Simulation summary

Sr3IrO6 (space group P2_1/c, #14) | r2SCAN | G 48 GPa | E-modulus 126 GPa
GeSi8C9 (space group Imm2) | r2SCAN | G 198 GPa | E-modulus 458 GPa
AgScS2 (space group P-3m1) | r2SCAN+rVV10 | G 24 GPa | E-modulus 64 GPa
CuCl2 (cupric chloride) (space group Pnnm, #58) | r2SCAN | G 11 GPa | E-modulus 28 GPa